Calculated properties

DSH gives the Ni_Fe defect in RbFeS2 (Immm, #71) (1 in 8) (remark: doubtful) a computed widest band gap in the vicinity of the Fermi level of 1.996 eV.
r2SCAN+SOC gives the (110) surface of Y3Te2Se (I4/mmm) (8.9 Å film) (remark: doubtful: it includes the strain energy of another functional's geometry) a surface energy per unit area of 0.4 J m⁻².
hybrid DFT (HSE06) gives the (11-20) surface of MgSc4AgZn2 (R-3m) (9.6 Å film) a computed bandgap energy of 0.0 eV.
rMS-RPBEl gives the neutral V_K defect in KAlS2 (C2, #5) (32-atom cell) a computed widest band gap in the vicinity of the Fermi level of 4.353 eV and a computed occupied-unoccupied gap of 0.000 eV.
hybrid DFT (HSE06) predicts that a (010) slab of CaMg2Cu2 (about 9 Å thick (on the ordered crystal's own axes), with Cd for the outermost Mg) has a computed bandgap energy of 0.0 eV.
MS0 gives Sr3Sn2O7 (Cmcm, #63) (remark: doubtful: it includes the strain energy of another functional's geometry) a formation energy per atom of -2.5 eV/atom.
HSE12 gives IrCuZnGa (I-4m2) a density of states within about 0.2 eV of the Fermi energy of 0.216 states/eV per atom and an avg. Fermi velocity vF of 9.846 10⁵ m/s.
optPBE-vdW gives Ti4W4Co4NiPt3 (Immm, #71) an atomic volume of 14 Å³/atom.
vdW-DF-cx gives Sb substituting for Cu in delafossite CuAlO2 (R-3m) (1 in 13) a computed widest band gap in the vicinity of the Fermi level of 0.848 eV and a computed occupied-unoccupied gap of 0.119 eV.
BEEF-vdW predicts that CsCoS2 (Immm, #71) has a density of states within about 0.4 eV of the Fermi energy of 0.942 states/eV per atom, a spin polarization around the Fermi energy of -8.07 % and a largest local spin magnetic moment μ_spin of 1.767 μ_B.
vdW-DF3-opt2 predicts that the Ag_Pt defect in BaPtSnGe2 (I4mm, #107) (1 in 5) has a density of states within about 0.4 eV of the Fermi energy of 0.369 states/eV per atom.
DFT (PBEsol) predicts that Mg2CdZnSe4 (P3m1, #156) has a θD^el of 220.9 K.